First-principles data

Calculations on Ga2Al2BP5 (Cm) with MN15-L yield a median optical excitation energy of 5.450 eV.
With DFT (LDA), we obtain for the pyrite-type GeN2 (110) surface (Pa-3) (6.6 Å film) (remark: doubtful: it includes the strain energy of another functional's geometry) an E_surf of 2.75 J m⁻².
With DFT (r2SCAN), we obtain for the Ru2PtNiAl4 (110) surface (P4mm) (6.4 Å film) an E_surf of 1.93 J m⁻².
Calculations on the point defect Fe_Ni in Sc4IrNi2Cu (R-3m) (25% Fe) with r2SCAN+rVV10 yield a N(E) within ~0.4 eV of EF of 0.564 states/eV per atom.